{"formula": "ScHf3", "sg": "P63/mmc", "xc": "r2SCAN meta-GGA", "root-mean-square Fermi velocity [10⁵ m/s]": 3.69, "plasma frequency along a [eV]": 3.08, "plasma frequency along b [eV]": 3.08, "plasma frequency along c [eV]": 3.31}
{"formula": "InAlF4", "sg": "Imma", "xc": "r2SCAN meta-GGA", "volume [Å³ per atom]": 14}